DFT results

PBEsol predicts that a (110)-oriented film of YPtPdIn intermetallic (ca. 12 Å thick, outermost indium exchanged for gallium) has a density of states N(E) averaged over approximately EF ± 0.2 eV of 0.565 states/eV per atom.
SCAN+rVV10 gives the (010) surface plane of Y₆CSe₃S₂ (C2/m) (11.6 Å slab) a density of states N(E) averaged over approximately EF ± 0.2 eV of 0.585 states/eV per atom.
PBEsol gives the (100) surface plane of Fe₂Ir intermetallic (C2/m) (8.3 Å slab) a density of states N(E) averaged over approximately EF ± 0.2 eV of 1.253 states/eV per atom, a spin polarization near the Fermi level of 1.65 % and a max. atomic spin moment ms of 2.818 μ_B.
PBEsol gives a (100)-oriented film of Co₂PtNi₃Al₆ intermetallic (~12 Å slab cut parallel to the {102} planes of the tetragonal parent structure) a density of states N(E) averaged over approximately EF ± 0.2 eV of 0.518 states/eV per atom, a spin polarization near the Fermi level of 4.65 % and a max. atomic spin moment ms of 0.402 μ_B.
N12 predicts that a (010)-oriented film of nickel tin antimonide Ni₂SnSb (film thickness ~10 Å, plane indexed on the ordered lattice, Au replacing the outermost Sn atoms) has a density of states N(E) averaged over approximately EF ± 0.2 eV of 0.625 states/eV per atom.
HSE06 predicts that Ag₃SF₂ (Immm) has a density of states N(E) averaged over approximately EF ± 0.2 eV of 0.232 states/eV per atom.
r²SCAN+SOC predicts that the (001) surface plane of zirconium titanium nitride Zr₂Ti₂N₃ (C2/m) (15.3 Å slab) has a density of states N(E) averaged over approximately EF ± 0.2 eV of 0.541 states/eV per atom.
PBEsol gives ordered W₀.₅Mo₀.₅SiC₂ (P3m1) a density of states N(E) averaged over approximately EF ± 0.2 eV of 0.439 states/eV per atom.
PBEsol gives the (001) surface plane of iridium palladium silicide IrPdSi₂ (P2₁/m) (12.1 Å slab) a density of states N(E) averaged over approximately EF ± 0.2 eV of 0.332 states/eV per atom.
r2SCAN gives BiSb₃Te₆ (Imm2) a density of states N(E) averaged over approximately EF ± 0.2 eV of 0.636 states/eV per atom.
PBEsol gives the (110) surface plane of Ta₈Ru intermetallic (I4/mmm) (20.7 Å slab) a density of states N(E) averaged over approximately EF ± 0.2 eV of 0.994 states/eV per atom.
r2SCAN gives Nb4Ir5Zn (P4/mmm) a density of states N(E) averaged over approximately EF ± 0.2 eV of 0.748 states/eV per atom.
WC gives the (100) surface plane of YLaBC₂ (I4mm) (9.4 Å slab) a density of states N(E) averaged over approximately EF ± 0.2 eV of 0.557 states/eV per atom.
r²SCAN+SOC predicts that the (001) surface plane of Hf₅CN₄ (I4/mmm) (11.3 Å slab) has a density of states N(E) averaged over approximately EF ± 0.2 eV of 0.330 states/eV per atom.
LDA predicts that the (100) surface of SrCaSi4 (I-4m2) (8.6 Å film) has a density of states N(E) averaged over approximately EF ± 0.2 eV of 0.336 states/eV per atom.
HSE06 gives Nb2CoSi2 (C2/m) a density of states N(E) averaged over approximately EF ± 0.2 eV of 0.291 states/eV per atom.